DFT results

Calculations on cyclo[C(CH3)CH(O)CHCCH]_ad + O_ad → cyclo[C(CH3)CCCHCH(O)]_ad + OH_ad on the (100) surface of Ir with optB88-vdW//rev-vdW-DF2 (remark: the same calculation in rev-vdW-DF2 missed its lab check) yield an activation energy relative to the separately adsorbed reactants of 1.40 eV.
With optB88-vdW//rev-vdW-DF2, we obtain for the reaction Zr(N(CH3)2)4* + H* → Zr(N(CH3)2)3* + HN(CH3)2* on Al-terminated D023-ZrAl3(110) (remark: the same calculation in rev-vdW-DF2 missed its lab check) an activation energy relative to the separately adsorbed reactants of 1.36 eV.
With rev-vdW-DF2, we obtain for the reaction MoO2(acac)2* + O* → MoO2(acac)* + CH3C(O)2CHC(CH3)O* on Mo(321) precovered with 7.8 O per nm² (1.67 nm² cell, acac: acetylacetonate) (remark: this method missed its lab check on clean surfaces' barriers; the layer rearranges into a higher form than its reference, and a lower one may exist; only an estimate, as no saddle converged) an activation energy relative to the separately adsorbed reactants of 2.70 eV.
With RPBE//rev-vdW-DF2, we obtain for the reaction Ru(Me-amd)2(CO)2* + O* → Ru(Me-amd)(CO)2* + CH3NC(CH3)(O)NCH3* on Ru(0001) precovered with 7.5 O per nm² (1.59 nm² cell, Me-amd: N,N'-dimethylacetamidinate) (remark: the barrier may be far too high, as the path may not begin at the reactant's lowest pose; the barrier may be too low, as DFT didn't follow the whole path; a lower path may have been missed; only an estimate, as no saddle converged) an activation energy relative to the separately adsorbed reactants of 3.10 eV.
With r²SCAN+rVV10//rev-vdW-DF2, we obtain for the reaction RhCl(PF3)2* + B* → Rh(PF3)2* + BCl* on Rh(211) precovered with 11.2 B per nm² (slab cell with a surface area of 1.78 nm²) (remark: the same calculation in rev-vdW-DF2 missed its lab check on clean surfaces' barriers; the surface itself rearranges; a bond is so stretched that an adsorbate may be little more than its pieces; it may split as it lands; the slab's lower magnetic state isn't used) an activation energy relative to the separately adsorbed reactants of 1.16 eV.
With r²SCAN+rVV10//rev-vdW-DF2, we obtain for the reaction MoH2Cp2* + H* → MoH2(Cp)* + CpH* on Mo/Si-terminated tetragonal MoSi2(110) (remark: the same calculation in rev-vdW-DF2 missed its lab check; only an estimate, as no saddle converged) an activation energy relative to the separately adsorbed reactants of 0.95 eV.
Calculations on the reaction RuCp2* + H* → Ru(Cp)* + CpH* on Al/Ru-terminated RuAl(110) with r²SCAN+rVV10//rev-vdW-DF2 (remark: the same calculation in rev-vdW-DF2 missed its lab check; the path may rise further; a lower path, on which other bonds change too, may exist; only an estimate, as no saddle converged; the slab's lower magnetic state isn't used) yield an activation energy relative to the separately adsorbed reactants of 1.07 eV.
Calculations on the reaction AlI* + H* → Al* + HI* on Al/Cu-terminated η2-CuAl(001) (axes b < c < a) with RPBE//rev-vdW-DF2 (remark: the path's real top is probably higher; probably too high; only an estimate, as no saddle converged) yield an activation energy relative to the separately adsorbed reactants of 1.58 eV.